r2SCAN meta-GGA predicts that W3MoO12 in Pmm2 (+1% biaxial strain in the (010) plane, other dimensions held) has an E_strained − E_unstrained of 2.485 meV/atom and an average in-plane stress (σ_xx + σ_yy)/2 (tensile > 0) of 3.189 GPa.

rigid-ion Morse (force field) gives monoclinic strontium aluminate in P21 (-1.5% equibiaxial strain in (100)) an E_strained − E_unstrained of 1.950 meV/atom and an average in-plane stress (σ_xx + σ_yy)/2 (tensile > 0) of -1.631 GPa.

CHGNet 0.3.0 (machine-learned potential) predicts that orthorhombic Nb3Mo13 in Amm2 (-1.6% equibiaxial strain in (001)) has an E_strained − E_unstrained of 4.399 meV/atom and an average in-plane stress (σ_xx + σ_yy)/2 (tensile > 0) of -2.954 GPa.

Stillinger-Weber (force field) predicts that rhombohedral ordered Hg0.2Zn0.8Te in R3m (uniaxial strain ε = -1% along [0001]) has an E_strained − E_unstrained of 0.509 meV/atom and a uniaxial stress (+ tensile, − compressive) of -0.555 GPa.